Simulation summary

formula & space group & system & functional & result \\
\hline
Bi1 Sb1 Se1 Te2 & P2/m & +1.5% uniaxial deformation along [010], cell otherwise fixed & r²SCAN+D3(BJ) & energy relative to the unstrained cell 1.700 meV/atom; uniaxial stress, positive in tension 1.131 GPa \\
Mg5 S2 Se1 Te2 & Imm2 & - & PET-MAD-S 1.6 (machine-learned potential) & volume 27.4 Å³ per atom \\
C5 Ge1 Si5 Sn1 & P3m1 & external pressure of 20 GPa & GFN1-xTB (tight binding) & volume 11.8 Å³ per atom \\
La2 N1 Sn1 & R$\bar{3}$m & - & DFT-PBEsol & density of states within about 0.2 eV of the Fermi level 0.426 states/eV per atom; mean Fermi velocity 4.662 10⁵ m/s; shear modulus (Hill average) 32.08 GPa; Young's modulus (Hill average) 84.32 GPa; elastic constant C11 113.9 GPa; elastic constant C12 40.53 GPa \\